Computed values

* CoB (cobalt monoboride), slab cut parallel to the (100) plane, ~8 Å thick, outermost Co replaced by Ni: DFT-LDA DOS within ~0.2 eV of E_F 0.433 states/eV per atom
* TiNb [Cmmm], (100) surface, 4.9 Å film: DFT (PBE) DOS within ~0.2 eV of E_F 1.534 states/eV per atom
* PtCoO2 [R-3m], (11-20) surface, 7.0 Å film: r²SCAN+rVV10 DOS within ~0.2 eV of E_F 0.393 states/eV per atom
* Al4Ni3Pt(110) surface [P4/mmm], 6.1 Å thin film: DFT (PBEsol) DOS within ~0.2 eV of E_F 0.465 states/eV per atom
* VMnAlB2 [Amm2]: DFT (PBE) DOS within ~0.2 eV of E_F 0.600 states/eV per atom
* WTiC(11-20) surface [P3m1], 4.5 Å thin film: DFT (PBE) DOS within ~0.2 eV of E_F 0.784 states/eV per atom
* Sn4Cu(110) surface [Ccce], 8.3 Å thin film: DFT (r2SCAN) (remark: doubtful) DOS within ~0.2 eV of E_F 0.326 states/eV per atom
* Ca5Sr(100) surface [C2/m], 9.7 Å thin film: DFT (PBE) DOS within ~0.2 eV of E_F 1.439 states/eV per atom
* YCBr [C2/m], sheet, 2 layers: DFT (PBE) DOS within ~0.2 eV of E_F 0.270 states/eV per atom
* AuCu3-type In3Y: rVV10 DOS within ~0.2 eV of E_F 0.471 states/eV per atom
* Ru2VTa(110) surface [P4/mmm], 10.3 Å thin film: DFT (r2SCAN) DOS within ~0.2 eV of E_F 0.955 states/eV per atom
* TaNbAsP [Imm2], (010) surface, 5.1 Å film: optB88-vdW DOS within ~0.2 eV of E_F 0.893 states/eV per atom
* AuMg3(0001) surface [P63/mmc], 8.6 Å thin film: DFT-LDA DOS within ~0.2 eV of E_F 0.368 states/eV per atom
* ScYCl2 [P2/m], two-dimensional (2D) nanosheet, 2 monolayers: DFT-LDA DOS within ~0.2 eV of E_F 1.081 states/eV per atom
* IrRuGeSi(110) surface [P4mm], 4.1 Å thin film: DFT (r2SCAN) DOS within ~0.2 eV of E_F 0.851 states/eV per atom
* Mo2W2Ta(100) surface [C2/m], 12.9 Å thin film: DFT-LDA DOS within ~0.2 eV of E_F 0.700 states/eV per atom